Calculated properties

Calculations on Pt on Si's site in 3C-SiC (F-43m) (charge +1, 1 unpaired electron, no free-carrier scattering, 1e20 defects/cm³) with r²SCAN + T-matrix and Boltzmann transport (remark: this method missed its lab check on dopants that give free carriers; leaves out scattering by the defect's spin or reorientation; rough, as its electronic state depends on the k-points; sensitive to a small gap between the defect's levels) yield a mean phonon-defect scattering rate from the mass change alone (2 THz) of 3.8 ns⁻¹, a mean phonon-defect scattering rate from the mass change alone (3 THz) of 51 ns⁻¹, a mean phonon-defect scattering rate from the mass change alone (4 THz) of 770 ns⁻¹, a mean phonon-defect scattering rate from the mass change alone (6 THz) of 130 ns⁻¹, a mean phonon-defect scattering rate from the mass change alone (8 THz) of 64 ns⁻¹ and a mean phonon-defect scattering rate from the mass change alone (12 THz) of 63 ns⁻¹.
Calculations on Hf incorporated on the Ga sublattice (Hf_{Ga}) in rhombohedral ZnInGaO₄ (R3m) (modeled as ordered, q = +1 defects at 1E20/cm³, no phonon scattering by electrons or holes) with PBEsol (partly with r²SCAN force constants) + T-matrix and Boltzmann transport (remark: the same calculation in r2SCAN missed its lab check on dopants that give free carriers; the real, disordered material conducts heat much less well) yield a mean phonon-defect scattering rate from the mass change alone (1 THz) of 0.30 ns⁻¹.
Calculations on Pt incorporated on the Al sublattice (Pt_{Al}) in corundum (Al₂O₃) (charge state -3, off-center Pt, free-carrier scattering neglected, defect concentration 1×10²⁰ cm⁻³) with PBEsol (partly with r²SCAN force constants) + T-matrix and Boltzmann transport (remark: the same calculation in r2SCAN missed its lab check on dopants that give free carriers) yield a mean phonon-defect scattering rate from the mass change alone (2 THz) of 6.1 ns⁻¹, a mean phonon-defect scattering rate from the mass change alone (3 THz) of 130 ns⁻¹, a mean phonon-defect scattering rate from the mass change alone (4 THz) of 470 ns⁻¹, a mean phonon-defect scattering rate from the mass change alone (6 THz) of 73 ns⁻¹, a mean phonon-defect scattering rate from the mass change alone (8 THz) of 66 ns⁻¹ and a mean phonon-defect scattering rate from the mass change alone (12 THz) of 39 ns⁻¹.
With r²SCAN + T-matrix and Boltzmann transport, we obtain for Se on O's site in bixbyite In2O3 (Ia-3) (charge +4, Se relaxed off the site, like an interstitial beside a vacancy, no free-carrier scattering, 1e20 defects/cm³) (remark: this method missed its lab check on dopants that give free carriers) a mean phonon-defect scattering rate from the mass change alone (0.5 THz) of 0.0047 ns⁻¹, a mean phonon-defect scattering rate from the mass change alone (1 THz) of 0.077 ns⁻¹, a mean phonon-defect scattering rate from the mass change alone (1.5 THz) of 0.43 ns⁻¹, a mean phonon-defect scattering rate from the mass change alone (2 THz) of 1.6 ns⁻¹, a mean phonon-defect scattering rate from the mass change alone (3 THz) of 6.3 ns⁻¹ and a mean phonon-defect scattering rate from the mass change alone (4 THz) of 10 ns⁻¹.
Calculations on Br incorporated on the O sublattice (Br_{O}) in monoclinic Ga₂O₃ (threefold-coordinated O site with two octahedral Ga neighbors, +1 charge state, free-carrier scattering neglected, defect concentration 1 × 10²⁰ cm⁻³) with HSE06 (partly with r²SCAN force constants) + T-matrix and Boltzmann transport (remark: the same calculation in r2SCAN missed its lab check on dopants that give free carriers) yield a mean phonon-defect scattering rate from the mass change alone (1.5 THz) of 0.39 ns⁻¹, a mean phonon-defect scattering rate from the mass change alone (2 THz) of 1.7 ns⁻¹, a mean phonon-defect scattering rate from the mass change alone (3 THz) of 19 ns⁻¹, a mean phonon-defect scattering rate from the mass change alone (4 THz) of 27 ns⁻¹ and a mean phonon-defect scattering rate from the mass change alone (6 THz) of 28 ns⁻¹.
Calculations on Mn incorporated on the Hf sublattice (Mn_{Hf}) in monoclinic HfO₂ (P2₁/c) (q = -2, S = 5/2, without phonon–carrier scattering, n_def = 1×10²⁰ cm⁻³) with PBEsol (partly with r²SCAN force constants) + T-matrix and Boltzmann transport (remark: the same calculation in r2SCAN missed its lab check on dopants that give free carriers; leaves out scattering by the defect's spin or reorientation; the host's anharmonic force constants fit less well than usual) yield a mean phonon-defect scattering rate from the mass change alone (1.5 THz) of 0.53 ns⁻¹, a mean phonon-defect scattering rate from the mass change alone (2 THz) of 1.7 ns⁻¹, a mean phonon-defect scattering rate from the mass change alone (3 THz) of 9.8 ns⁻¹, a mean phonon-defect scattering rate from the mass change alone (4 THz) of 34 ns⁻¹, a mean phonon-defect scattering rate from the mass change alone (6 THz) of 49 ns⁻¹ and a mean phonon-defect scattering rate from the mass change alone (8 THz) of 35 ns⁻¹.
With r²SCAN + T-matrix and Boltzmann transport, we obtain for Sb incorporated on the Zn sublattice (Sb_{Zn}) in ZnTe (defect charge +1, concentration 1e20 cm⁻³, carrier-phonon scattering not included) (remark: this method missed its lab check on dopants that give free carriers) a mean phonon-defect scattering rate from the mass change alone (0.5 THz) of 0.020 ns⁻¹, a mean phonon-defect scattering rate from the mass change alone (1 THz) of 0.79 ns⁻¹, a mean phonon-defect scattering rate from the mass change alone (1.5 THz) of 14 ns⁻¹ and a mean phonon-defect scattering rate from the mass change alone (2 THz) of 9.1 ns⁻¹.
With PBEsol (partly with r²SCAN force constants) + T-matrix and Boltzmann transport, we obtain for As incorporated on the Al sublattice (As_{Al}) in AlN (q = -1, 1 unpaired spin, defect density 1e20 cm⁻³, without phonon-carrier scattering) (remark: the same calculation in r2SCAN missed its lab check on dopants that give free carriers; leaves out scattering by the defect's spin or reorientation; from a small supercell, whose images affect the defect strongly) a mean phonon-defect scattering rate from the mass change alone (2 THz) of 0.51 ns⁻¹, a mean phonon-defect scattering rate from the mass change alone (3 THz) of 3.6 ns⁻¹, a mean phonon-defect scattering rate from the mass change alone (4 THz) of 20 ns⁻¹, a mean phonon-defect scattering rate from the mass change alone (6 THz) of 150 ns⁻¹, a mean phonon-defect scattering rate from the mass change alone (8 THz) of 60 ns⁻¹ and a mean phonon-defect scattering rate from the mass change alone (12 THz) of 51 ns⁻¹.